1. LiSrAlF6 (lithium strontium hexafluoroaluminate) [P2_1/c, monoclinic]: DFT (r2SCAN) mean Bader charge (Li) 0.92 e, mean Bader charge (Sr) 1.76 e, mean Bader charge (Al) 2.63 e, mean Bader charge (F) -0.89 e